TlPb₂BiO₄ [Pmn2₁], carriers: holes / HSE06 / mh* in the lightest direction (HSE06): 2.06 m_0 / mh* in the heaviest direction (HSE06): 4.41 m_0 / assured hole DOS mass mdh calculated with the HSE06 hybrid functional: 5.60 m_0 / HSE06 hole complexity factor: 3.3 / assured hole complexity factor calculated with the HSE06 hybrid functional: 3.3 / smallest HSE06-calculated vertical energy distance from the hole band to the next band near the VB edge: 0.03 eV